Computed values

We ran r2SCAN+U on Co1 F6 Ge1 (space group R3̄) and found that its rms displacement of Co along c at 298 K is 0.086 Å, its √⟨u_⊥c²⟩ of Co at 298 K is 0.085 Å, its rms displacement of Ge along c at 298 K is 0.074 Å, its √⟨u_⊥c²⟩ of Ge at 298 K is 0.079 Å, its rms displacement of F along c at 298 K is 0.110 Å and its √⟨u_⊥c²⟩ of F at 298 K is 0.108 Å.